Computed values

| Crystal | Case | Functional | Result |
|---|---|---|---|
| reactant complex of the gas-phase ligand exchange BHBr2 + BH3 → BH2Br + BH2Br | singlet | ωB97X-D3(BJ) | length of the B–Br bond that is cleaved in the reaction 1.93 Å; Mayer bond order of the reaction's scissile B–Br bond 1.29; length of the B–H bond that is cleaved in the reaction 1.31 Å; Mayer bond order of the reaction's scissile B–H bond 0.47; r(B–H) for the bond made in the reaction 1.34 Å; B–H Mayer BO (bond made in the reaction) 0.47 |
| precursor complex in the gas-phase ligand metathesis of ScH2Br with BH3 giving ScH3 and BH2Br | singlet | ωB97X-D3(BJ) | r(B–Br) for the bond made in the reaction 4.26 Å; B–Br Mayer BO (bond made in the reaction) 0.00 |